DFT results

- TiMoCo(0 1 0) surface (No. 46), 11.7 Å film: PET-OMAD-S (machine-learned potential) surface energy per unit area 2.68 J m⁻²
- NbWSi₄(1 0 0) surface (No. 12), 8.0 Å film: LDA (remark: doubtful: it includes the strain energy of another functional's geometry) surface energy per unit area 2.34 J m⁻²
- MoAlB MAB phase(0 0 1) surface (No. 63), 6.2 Å film: PBEsol surface energy per unit area 3.04 J m⁻²
- CsCl-type MgRh (Pm-3m), (110) surface, 4.4 Å film: PBE surface energy per unit area 1.46 J m⁻²
- tetragonal LaC₂(1 0 0) surface (No. 139), 3.9 Å film: PBE (remark: doubtful: it includes the strain energy of another functional's geometry) surface energy per unit area 0.98 J m⁻²
- RhGe(0 0 1) surface (No. 62), 13.0 Å film: PW91 (remark: doubtful: it includes the strain energy of another functional's geometry) surface energy per unit area 1.55 J m⁻²
- In₃P₂Sb(0 1 0) surface (No. 44), 12.9 Å film: PET-MAD-S 1.6 (machine-learned potential) surface energy per unit area 0.72 J m⁻²
- BiYO₂Te(1 0 0) surface (No. 107), 3.9 Å film: MACE-MPA-0 (machine-learned potential) surface energy per unit area 0.53 J m⁻²
- B2 NiAl(1 1 0) surface (No. 221), 8.2 Å film: MACE-MPA-0 (machine-learned potential) surface energy per unit area 1.56 J m⁻²
- AgAl₅(1 0 0) surface (No. 12), 7.1 Å film: EAM (force field) surface energy per unit area 0.98 J m⁻²
- rutile GeO₂(1 0 0) surface, 4.5 Å film: LAK (remark: doubtful: it includes the strain energy of another functional's geometry) surface energy per unit area 1.20 J m⁻²
- C40 TaSi₂(0001) surface, 11.0 Å film: r2SCAN (remark: doubtful: it includes the strain energy of another functional's geometry) surface energy per unit area 2.51 J m⁻²